Calculated properties

sillenite bismuth silicon oxide was studied in r²SCANh, where its enthalpy of formation equals -1.43 eV/atom.

orthorhombic Tl$_{2}$SnTe$_{3}$ (No. 71) was studied in r²SCAN+rVV10, where its enthalpy of formation equals -0.26 eV/atom.

orthorhombic Sc$_{4}$GaO (No. 63) was studied in r2SCAN meta-GGA, where its enthalpy of formation equals -1.27 eV/atom.

Within r²SCAN+D4, C16H20B2N2 (P-1) is found to have an enthalpy of formation of 0.00 eV/atom.

orthorhombic NaGaBiSb$_{3}$ (No. 62) was studied in r²SCAN+rVV10, where its enthalpy of formation equals -0.21 eV/atom.

Within r2SCAN meta-GGA, cubic MgAuSb (No. 216) is found to have an enthalpy of formation of -0.48 eV/atom.

monoclinic AuSn$_{2}$P$_{3}$ (No. 9) was studied in r2SCAN meta-GGA, where its enthalpy of formation equals -0.04 eV/atom.

Within r²SCAN+rVV10, Sc2TaAs2N (P63/mmc) is found to have an enthalpy of formation of -1.28 eV/atom.

cubic PdGeS (No. 198) was studied in r²SCAN+rVV10, where its enthalpy of formation equals -0.49 eV/atom.

scheelite-type CaMoO4 (I41/a) was studied in HSE06 hybrid DFT, where its enthalpy of formation equals -2.55 eV/atom. Experiment gives CaMoO4 (I41/a) a formation enthalpy of -1541.4 kJ/mol (single crystal, 298 K).

Within r2SCAN meta-GGA, tetragonal PtBe$_{2}$ (No. 139) is found to have an enthalpy of formation of -0.54 eV/atom.

Within HSE06 hybrid DFT, BeGeN2 (P-4m2) is found to have an enthalpy of formation of -0.68 eV/atom.